Simulation summary

Ta2WB2 [#127] by r2SCAN -> ħω of the lowest plasmon 22.96 eV, width of the energy range where the principal components of Re ε differ in sign 0.00 eV
Ba2Ag4AuZn3 [#115] by r2SCAN -> unsigned quadrupole coupling constant (QCC) of Au 160 MHz, highest-frequency Au NQR line 80.1 MHz
scandium(III) sulfide [#15] by r2SCAN+SOC -> intrinsic Seebeck coefficient along the direction of highest electrical conductivity at 600 K -273 μV K⁻¹, undoped Seebeck coefficient along the third-best conducting direction at 600 K -62 μV K⁻¹
Nb3Rh3Ir2 [#47], 193Ir Mössbauer spectrum by r2SCAN -> quadrupolar splitting for Ir -0.55 mm/s, Ir-site Vzz -3.39 ×10²¹ V/m², Ir-site field-gradient asymmetry parameter 0.62
film of MnPd (001) [P4/mmm] on PrSF (001) [P4/nmm] by r2SCAN+rVV10 -> interface dipole -0.21 eV
Ta2MoCo [#123] by r2SCAN+SOC -> MCA constant 0.75 MJ/m³, magnetocrystalline anisotropy energy 0.29 meV per magnetic atom, μ₀H_a 8.1 T, magnetic hardness parameter √(K/(μ₀M_s²)) 4.18, theoretical limit of the magnetic energy product (BH)_max 11 kJ/m³
ScPtZn4 [#51] by r2SCAN -> Pt-site Vzz -11.9 ×10²¹ V/m², Pt-site field-gradient asymmetry parameter 0.71
As2TeSe2 [#12], N-on-Te substitution (NTe), in the growth regime where the defect forms most readily by r2SCAN+rVV10 with HSE06 band edges -> defect formation energy E^f for a mid-gap Fermi level 2.64 eV
a-Se57Te37Ge6 by r2SCAN -> εs 16.021
sulvanite (Cu3VS4), conduction-band electrons by HSE06+SOC -> thermopower at 300 K for a doping level of 1e+18 cm⁻³ -674 μV K⁻¹, thermopower at 300 K for a doping level of 1e+19 cm⁻³ -476 μV K⁻¹, thermopower at 300 K for a doping level of 1e+20 cm⁻³ -282 μV K⁻¹, thermopower at 300 K for a doping level of 1e+21 cm⁻³ -112 μV K⁻¹
3R-calcium digermanide by HSE06+SOC -> intrinsic electrical conductivity in the a direction divided by the relaxation time at 600 K 53 ×10¹⁸ per Ω m s, intrinsic electrical conductivity in the a direction divided by the relaxation time at 900 K 54 ×10¹⁸ per Ω m s, ratio of c-axis electrical conductivity to relaxation time at 300 K without doping 110 ×10¹⁸ per Ω m s, ratio of c-axis electrical conductivity to relaxation time at 600 K without doping 110 ×10¹⁸ per Ω m s, ratio of c-axis electrical conductivity to relaxation time at 900 K without doping 110 ×10¹⁸ per Ω m s
Na4HgP2 [#166], antisite P on the Hg sublattice (PHg) by HSE06 -> (+/0) level relative to the valence band maximum 0.51 eV, (+/0) level's depth below the conduction band minimum 1.08 eV, (0/−) level relative to the valence band maximum 1.44 eV, (0/−) level's depth below the conduction band minimum 0.14 eV